pristine ruthenium (0001) substrate, surface Ru atom (bonded to 9 Ru, and to N and Ti of the adsorbate; 0.1 Å above the adsorbate-free surface's top heavy atom; one of 2 alike) beside the adsorbed product of the step Ti(NMe2)4 → Ti(NMe2)3* + NMe2*, θ = 0.99 nm⁻² by r2SCAN+rVV10 (remark: the product may have lower forms) → smallest bond length d(Ru–Ru) 2.64 Å, length of the longest ruthenium–ruthenium bond 2.86 Å, Ru–N(ads) bond length 2.18 Å, Ru–Ti(ads) bond length 2.72 Å